DFT results

the study of a defect (r2SCAN+rVV10, against HSE06's band edges, with one trapped carrier's self-interaction removed) run on ordered CdSe0.2S0.8 in No. 160, Na at the Cd position (Na_{Cd}) finished: mid-gap defect formation energy in the most favourable chemical-potential limit = 0.79 eV
r2SCAN run on Bi2TeS2 in No. 160 finished: atomic volume = 30 A^3/atom
r2SCAN run on Pb2Pa2O7 in No. 65 finished: density = 9.63 g cm⁻³, decomposition energy (negative if stable) = 24 meV per atom, E_coh per atom = 6.36 eV/atom
r2SCAN run on Sc3ZnGa2 in No. 63 finished: density = 4.85 g cm⁻³, decomposition energy (negative if stable) = 42 meV per atom, E_coh per atom = 3.77 eV/atom, DOS at the Fermi level = 0.67 per eV per atom